- Mg2AlSi2 (space group P4/mbm): DFT (r2SCAN) V/N 17.8 Å3/atom